First-principles data

[PBE] TlAg5S4 in Cmc21: magnetic moment = 0.00 μB/atom
[r²SCAN+U] RbMnZrF6 in F-43m: magnetic moment = 0.00 μB/atom
[r2SCAN] ScAlB in P-3m1: magnetic moment = 0.11 μB/atom
[r²SCAN+D4] CN2S2Cl2 in P21/m, no. 11: magnetic moment = 0.00 μB/atom
[PBE] Y(OH)3 in R3c: magnetic moment = 0.00 μB/atom
[r2SCAN] Ba2Pb2Pa2O11 in Cmmm, no. 65: magnetic moment = 0.00 μB/atom
[r2SCAN] patrónite (vanadium tetrasulfide): magnetic moment = 0.00 μB/atom
[r2SCAN] B3O4Cl in Cmc21, no. 36: magnetic moment = 0.00 μB/atom
[r²SCAN+U] elpasolite Rb2NaVF6 (remark: the magnetic order is undecided): magnetic moment = 0.20 μB/atom
[PBE] Nd3Re2B10 in P2/m, no. 10 (remark: 4f moments left out): magnetic moment = 0.00 μB/atom
[r2SCAN] Ba3FeO5 in Ibam: magnetic moment = 0.00 μB/atom
[r²SCAN+D4] PBr2Cl11 in C2, no. 5: magnetic moment = 0.00 μB/atom
[PBEsol] osmium dioxide (OsO2) in C2/m, no. 12: magnetic moment = 0.00 μB/atom
[vdW-DF-cx] TlAgSe in Pnma, no. 62: magnetic moment = 0.00 μB/atom
[r2SCAN] CsGaMo2O8 in P-3, no. 147: magnetic moment = 0.00 μB/atom
[r²SCAN+U] Ni3Co4O9 in Imm2, no. 44: magnetic moment = 0.00 μB/atom
[r²SCAN+rVV10] nickel carbodiimide (NiCN2) in P63/mmc, no. 194: magnetic moment = 0.00 μB/atom
[r²SCAN+U] SrLaFe2O6 in P321, no. 150: magnetic moment = 0.57 μB/atom
[PBE] HoBi2O4Cl in P4/mmm, no. 123 (remark: 4f moments left out): magnetic moment = 0.00 μB/atom
[r²SCAN+U+rVV10] MnIn2Cl4 in I4/mmm, no. 139: magnetic moment = 0.00 μB/atom
[r2SCAN] Rb2O in P63/mmc: magnetic moment = 0.00 μB/atom
[r²SCAN+rVV10] technetium tribromide (TcBr3) in Fddd, no. 70: magnetic moment = 0.50 μB/atom
[r²SCAN+U+rVV10] LiMnBr3 in P6322, no. 182: magnetic moment = 0.00 μB/atom
[r2SCAN] RbInO2 in R-3m, no. 166: magnetic moment = 0.00 μB/atom